DFT results

WO3 (P21/c), Pb on W's site / DD-RSH-CAM (remark: this charge state isn't settled) / minimum Pb–O interatomic distance in charge state +2 1.98 Å / Pb displacement from the ideal lattice site, charge state +2 0.42 Å / minimum Pb–O interatomic distance in charge state -1 2.04 Å / Pb displacement from the ideal lattice site, charge state -1 0.21 Å / minimum Pb–O interatomic distance in charge state -2 2.03 Å / Pb displacement from the ideal lattice site, charge state -2 0.08 Å
rutile TiO2 (P42/mnm), Pb on Ti's site / r2SCAN / minimum Pb–O interatomic distance in charge state 0 2.10 Å / Pb displacement from the ideal lattice site, charge state 0 0.00 Å / minimum Pb–O interatomic distance in charge state -2 2.22 Å / Pb displacement from the ideal lattice site, charge state -2 0.01 Å